Compound & System & Method & Remark & Result \\
\hline
sandwich of m-phase HfO2(010) between tungsten (110) slabs (oxygen content raised by 5.6 atoms per nm²) & O vacancy (1.8 Å into the monoclinic HfO2(010) from the electrode's outer plane; nearest its centre are W at 2.0 Å, Hf at 2.0 Å and Hf at 2.2 Å) in a stack & PBEsol on r2SCAN geometries & atoms' shifts narrowly missed their lab check; one small model of the interface & initial-state O 1s binding energy shift due to the defect, for a single atom 2.6 Å from the defect centre 0.14 eV; initial-state O 1s binding energy shift due to the defect, for a single atom 2.8 Å from the defect centre -0.01 eV; defect-induced chemical shift of the oxygen 1s binding energy (initial state, one atom, lower-valued of 2 environments at 2.9 Å from the defect centre) -0.09 eV; defect-induced initial-state O 1s binding-energy shift for one atom 2.9 Å from the defect center (higher-valued of 2 site types at that distance) -0.01 eV; initial-state W 4f binding energy shift due to the defect, for a single atom 3.1 Å from the defect centre 0.02 eV; initial-state W 4f binding energy shift due to the defect, for a single atom 3.2 Å from the defect centre 0.24 eV \\
amorphous Al2O3 on β-Ga2O3(-201) & interstitial H (charge +1; 0.1 Å into the amorphous Al2O3 from the interface; nearest its centre are H at 0.0 Å, O at 1.0 Å and O at 2.1 Å) in a stack & PBEsol on HSE06 geometries & atoms' shifts narrowly missed their lab check; one small model of the interface; the glass has partly ordered & initial-state O 1s binding energy shift due to the defect, for a single atom 1.0 Å from the defect centre 2.00 eV; initial-state O 1s binding energy shift due to the defect, for a single atom 2.1 Å from the defect centre 0.77 eV; initial-state Ga 2p binding energy shift due to the defect, for a single atom 2.3 Å from the defect centre 0.72 eV; initial-state Ga 2p binding energy shift due to the defect, for a single atom 2.4 Å from the defect centre 0.54 eV; initial-state Ga 2p binding energy shift due to the defect, for a single atom 2.5 Å from the defect centre 0.72 eV; defect-induced chemical shift of the oxygen 1s binding energy (initial state, one atom, lower-valued of 2 environments at 2.7 Å from the defect centre) 0.36 eV \\